First-principles data

Co₂SbTe in P-6m2 / r2SCAN / density: 8.34 g/cm³ / cohesive energy: 3.59 eV/atom / states at Fermi level: 0.521 per eV per atom